[rev-vdW-DF2] Ir(100) with adsorbed CC(O)CO: net charge of the adsorbed species by Bader analysis = -0.58 e, ΔWF on adsorption, 1.19 nm² per adsorbate = 0.51 eV, highest harmonic wavenumber of the adsorbate = 1767 1/cm